Calculated properties

ordered Sn0.75Ge0.25 in P-4m2
functional: derived from Boltzmann transport at a constant relaxation time (r2SCAN's bands fitted to HSE06's, with spin-orbit coupling), and from Boltzmann transport with scattering in proportion to the density of states (r2SCAN's bands fitted to HSE06's, with spin-orbit coupling)
intrinsic (undoped) Seebeck coefficient S at 300 K (consensus of both models): -10 μV K⁻¹